compound, symmetry, method, result
Y2Ni2Sb (yttrium nickel antimonide), "P4/mbm, tetragonal", r²SCAN, maximum ρλ over the transport axes 24.2 ×10⁻¹⁶ Ω m²
Y-Pt-Al compound Y2PtAl3, "R-3m, rhombohedral", r²SCAN, computed VBM–CBM gap 0.00 eV
Y6ZrO12 (yttrium zirconium oxide), "R-3, rhombohedral", r²SCAN, mean Bader charge on yttrium atoms 2.24 e; mean Bader charge on zirconium atoms 2.67 e; mean Bader charge on oxygen atoms -1.34 e
MnB2S4O16, P21/c, r²SCAN+U, second-order elastic constant C46 9.5 GPa
CoSn2O5 (cobalt tin oxide), "Cmcm, orthorhombic", r²SCAN+U shifted to the HSE06 gap, index of refraction along a at a wavelength of 589 nm 1.93; refractive index along the b axis at 589 nm 1.99; RI at 589 nm (along c) 1.99
Y-Zr-Ir-Ga compound YZrIr2Ga4, "Amm2, orthorhombic", r²SCAN, ε2 at 3 eV excluding the intraband (Drude) term 14; ε2 at 5 eV excluding the intraband (Drude) term 9.8
RbNiIrCl6, P312, r²SCAN+U+rVV10, Ni-projected spin moment magnitude from a calculation with spin-orbit coupling 1.68 μ_B; net spin moment with SOC 2.00 μB per formula unit
Y2PdS, Cmcm, r²SCAN, principal EFG component Vzz at the S site 0.99 ×10²¹ V/m²; ηQ(S) 0.66; magnitude of e²qQ/h at the S site 1.66 MHz; highest NQR transition frequency for S 0.888 MHz